LAK ΔSCF on r2SCAN geometries run on amorphous InGaZnO4 generated with a cooling rate of 270 K/ps, O atom (of a hydroxyl; neighbours Ga at 1.87 Å (which has 4 O), In at 2.14 Å (6 O); H at 1.022 Å; 1.02 Å from the defect) at interstitial H (charge +1; as a hydroxyl; nearest metals Ga at 2.3 Å, Zn at 2.5 Å, Zn at 2.7 Å, In at 2.8 Å and In at 3.5 Å) (remark: a learned potential made the glass; includes a lasting rearrangement of the glass; without the cell's charged background, about 0.2 eV higher per unit of positive charge) finished: core-level O 1s binding-energy shift (relative to its element's mean in the defect-free film) = 1.00 eV